First-principles data

aqueous species Cr(NH₃)(H₂O)₅³⁺, quartet state, octahedral geometry / ωB97M-V/SMD//B3LYP-D4 with no outer waters / Wiberg bond index (WBI) for Cr–N(ammonia) 0.45 / lowest Cr–O(H2O) WBI 0.32 / max. WBI(Cr–OH2) 0.36